{"compound": "scandium sulfide (ScS4)", "space_group": "P4/mcc", "method": "MACE-MPA-0 (machine-learned potential)", "volume per atom [Å³/atom]": 21.3}
{"compound": "intermetallic Zr4FeNi", "space_group": "I422", "method": "mBEEF", "ΔE_f [eV per atom]": -0.21}
{"compound": "MgBiF6", "space_group": "C2/m", "method": "MS-PBEl", "near-Fermi-level density of states (DOS, window half-width ≈ 0.2 eV) [states/eV per atom]": 0.531}
{"compound": "hafnium zirconium nitride (Hf2Zr3N4)", "space_group": "P-3m1", "system": "under biaxial strain of +1.5% in the (0001) plane", "method": "r²SCAN", "remark": "doubtful", "energy relative to the unstrained structure [meV atom⁻¹]": 7.629}